DFT results

crystal, space group, system, theory, semi-local DFT ionization potential (IP) [eV], semilocal EA [eV]
Ruddlesden-Popper Sr2TiO4, I4/mmm, (001) surface, r2SCAN, 4.08, 1.65